Calculations on the reaction [VO₂(OH)₂]⁻ + C₂H₂O₄ ⇌ [VO₂(C₂O₄)(H₂O)]⁻ + H₂O in aqueous solution (ligand, in any protonation state: oxalate) with DLPNO-CCSD(T)/CBS//B3LYP-D4 plus ωB97M-V/SMD solvation with no outer waters (remark: not checked against measurements, and ωB97M-V/SMD's mean absolute error on binding constants is 8.1 log units; a large T1 diagnostic) yield a log K_eq at 25 °C of 10.0.
With r2SCAN meta-GGA, we obtain for the N interstitial (Nᵢ) in C54 titanium disilicide in No. 70 (in the lowest form on its migration path) (remark: a rival form or path lies close; not checked against measurements) a lowest eigenvalue of the elastic dipole tensor (positive for lattice expansion) of 0.8 eV, an intermediate principal elastic dipole component (sign convention: positive = expansive) of 7.6 eV and a largest eigenvalue of the defect force-dipole tensor (positive when the defect expands the lattice) of 19.0 eV.
With ωB97X-D3(BJ), we obtain for gaseous NFBr2 (name: dibromofluoroamine) a stockholder (Hirshfeld) charge on N of -0.03 e, a stockholder (Hirshfeld) charge on F of -0.06 e and a Hirshfeld charge q(Br) per atom of 0.05 e.
Calculations on the tetragonal P42/nmc phase of ZrO₂ with Gd (3.12% of cation sites) and Sc (3.12% of cation sites), charge-balanced by vacancies on 1.56% of the O sublattice (stress-free, one quasi-random Zr30GdScO63 cell) with r2SCAN+rVV10 yield an ECN of O of 3.4 and an average bond length l_av of O of 2.160 Å.
With optB88-vdW//r2SCAN+rVV10, we obtain for the reaction Si2Cl6 → Si(SiCl3)Cl2* + Cl* at a full inhibitor layer of (dimethylamino)trimethylsilane (bound by SiMe3(NMe2) → SiC5H14N* + ½ H2; 2.0 per nm²), less one molecule per cell, on clean W(110) (1.48 nm² cell) (remark: not checked against measurements; other bonds change too) an adsorbed-product state energy with respect to the isolated reactants of -5.72 eV.
With HSE06 on r2SCAN+rVV10 geometries, we obtain for wurtzite AlN doped with 16.7% Gd on the cation sites ((0001) film at -2% biaxial strain, one quasi-random Al40Gd8N48 cell, lowest unconstrained path found for polarization reversal in 48 formula units) (remark: 4f levels left out) a calculated E_gap (at the transition state) of 3.87 eV.
Calculations on a free-standing 0.42 nm diameter [111] nanowire of CoSi in P213 (10 atoms per repeat, as Co5Si5) with RPBE on rescaled r2SCAN geometries (remark: this method missed its lab check on elements' work functions; partly reconstructed from the ideal cut) yield a WF of 4.52 eV.
With r2SCAN meta-GGA, we obtain for cleavage fracture on (001) planes in tetragonal magnesium fluoride (MgF₂) in No. 136 (rutile-type structure, cut between atomic planes 1.52 Å apart, with Mg and F outermost on both sides) a cleavage stress σ at an opening of 1.05 Å (unrelaxed) of 14.8 GPa, a cleavage stress σ at an opening of 1.4 Å (unrelaxed) of 9.91 GPa, a cleavage stress σ at an opening of 1.9 Å (unrelaxed) of 5.40 GPa, a cleavage stress σ at an opening of 2.6 Å (unrelaxed) of 1.96 GPa and a cleavage stress σ at an opening of 3.6 Å (unrelaxed) of 0.46 GPa.
With RPBE + defect scattering theory, we obtain for an Ag vacancy (V_Ag) in cubic silver (Ag) in No. 225 a residual resistivity per atomic percent in the dilute limit of 1.71 μΩ cm per at.%.
Calculations on the gas-phase ion-pair process e + CHF₂CHF₂ → CHF₂⁺ + CHF₂⁻ + e (parent molecule: 1,1,2,2-tetrafluoroethane) with B2GP-PLYP-D3(BJ)//ωB97X-D3(BJ) (remark: not checked against measurements) yield a thermodynamic threshold energy at 0 K of 11.98 eV.
Calculations on gaseous Ir(dmae)2 (name: bis(2-dimethylaminoethoxo)iridium) with ωB97M-V//ωB97X-D3(BJ) (remark: not checked against measurements) yield an adiabatic ionization energy of 5.77 eV.
With HSE06 hybrid DFT, we obtain for a vacancy of Si in HfSiO4 in I41/amd (in its lowest form at each charge) (remark: a doubtful state; not checked against measurements) a sensitivity of the defect formation energy to biaxial tensile strain in the (001) plane, charge state -4, electron chemical potential at the VBM of -7 meV/%, a strain derivative of the defect formation energy for uniaxial stress along [100] (tensile strain positive), charge state -4, E_F at the VBM, minimum over defect orientations of -13 meV/% and a maximum strain derivative of the defect formation energy over orientations, uniaxial tension along [100], charge state -4, Fermi level at the VBM of 7 meV/%.